DFT results

SnGa$_{3}$Sr$_{2}$(10-13) surface (P3m1)
functional: r²SCAN
E$_{surf}$: 0.8 J/m^2

Bi$_{3}$Au$_{10}$Ca$_{2}$(0001) surface (R3m)
functional: r2SCAN+rVV10
E$_{surf}$: 1.0 J/m^2